Within DFT-HSE06, a Si dangling bond (backed by three O) near the interface of SiO2 on Si0.75Ge0.25(110) strained to Si (4.3 Å into the amorphous SiO2 from interface 2, total charge 0, reaction: Si• + H2O → Si-OH + H) (remark: one path at one site in one model; an end point may not be fully relaxed; not checked against measurements) is found to have an initial-state energy relative to the isolated neutral dangling bond and gas-phase H2O of 0.10 eV, an energy of the transition state with respect to the neutral dangling bond plus free H2O of 0.33 eV and a final-state energy relative to the isolated neutral dangling bond and gas-phase H2O of -0.50 eV.
Within DFT-r2SCAN, a Si dangling bond (backed by three C) near the interface of SiO2 on the polar faces of 4H-SiC (0.8 Å into the 4H-SiC from interface 1, the Si face, (0001), of 4H-SiC against SiO2, total charge 0, reaction: Si• + H2O → Si-OH + H) (remark: one path at one site in one model; the released atom ends up bonded, not free; not checked against measurements) is found to have an initial-state energy relative to the isolated neutral dangling bond and gas-phase H2O of -0.45 eV, an energy of the transition state with respect to the neutral dangling bond plus free H2O of 0.74 eV and a final-state energy relative to the isolated neutral dangling bond and gas-phase H2O of -1.94 eV.